{"compound": "NiPdAuIn", "space_group": "F-43m", "method": "DFT-r2SCAN", "mean Ni Bader volume [Å3]": 12.5, "mean Pd Bader volume [Å3]": 16.1, "mean Au Bader volume [Å3]": 18.7, "mean In Bader volume [Å3]": 15.2}
{"compound": "BaPd2Zn3", "space_group": "Cmcm", "method": "DFT-r2SCAN", "mean Ba Bader volume [Å3]": 27.1, "mean Pd Bader volume [Å3]": 21.1, "mean Zn Bader volume [Å3]": 16.8}
{"compound": "MgNiPdAl intermetallic", "space_group": "#216", "method": "DFT-r2SCAN", "mean Mg Bader volume [Å3]": 5.0, "mean Ni Bader volume [Å3]": 17.9, "mean Pd Bader volume [Å3]": 23.9, "mean Al Bader volume [Å3]": 8.3}
{"compound": "lanthanum iridium germanide (LaIr4Ge6)", "space_group": "#121", "method": "DFT-r2SCAN", "mean La Bader volume [Å3]": 20.1, "mean Ir Bader volume [Å3]": 20.3, "mean Ge Bader volume [Å3]": 16.4}
{"compound": "cobalt indium neptunium oxide (CoIn2NpO8)", "space_group": "#12", "method": "r²SCAN+U", "mean Co Bader volume [Å3]": 9.0, "mean In Bader volume [Å3]": 11.8, "mean Np Bader volume [Å3]": 13.2, "mean O Bader volume [Å3]": 13.3}
{"compound": "Cs3Re2NCl10", "space_group": "#139", "method": "r²SCAN+rVV10", "mean Cs Bader volume [Å3]": 35.9, "mean Re Bader volume [Å3]": 12.5, "mean N Bader volume [Å3]": 13.7, "mean Cl Bader volume [Å3]": 30.8}
{"compound": "CeYC2Br2", "space_group": "#8", "method": "r²SCAN+rVV10", "mean Ce Bader volume [Å3]": 19.8, "mean Y Bader volume [Å3]": 14.6, "mean C Bader volume [Å3]": 14.3, "mean Br Bader volume [Å3]": 36.3}
{"compound": "MnAgZn2 intermetallic", "space_group": "#123", "method": "DFT-r2SCAN", "mean Mn Bader volume [Å3]": 13.5, "mean Ag Bader volume [Å3]": 17.4, "mean Zn Bader volume [Å3]": 14.5}
{"compound": "dysprosium nickel boride (Dy3Ni19B10)", "space_group": "#12", "method": "DFT-r2SCAN", "mean Dy Bader volume [Å3]": 14.1, "mean Ni Bader volume [Å3]": 10.7, "mean B Bader volume [Å3]": 7.8}
{"compound": "Ca2Ni4ZnSb3", "space_group": "P-4m2", "method": "DFT-r2SCAN", "mean Ca Bader volume [Å3]": 13.8, "mean Ni Bader volume [Å3]": 16.2, "mean Zn Bader volume [Å3]": 16.2, "mean Sb Bader volume [Å3]": 25.8}
{"compound": "potassium niobium oxide (KNb13O33)", "space_group": "#12", "method": "DFT-r2SCAN", "mean K Bader volume [Å3]": 20.6, "mean Nb Bader volume [Å3]": 9.4, "mean O Bader volume [Å3]": 15.4}
{"compound": "strontium nickel silver phosphide (Sr2NiAgP2)", "space_group": "#187", "method": "DFT-r2SCAN", "mean Sr Bader volume [Å3]": 18.6, "mean Ni Bader volume [Å3]": 18.3, "mean Ag Bader volume [Å3]": 22.1, "mean P Bader volume [Å3]": 26.4}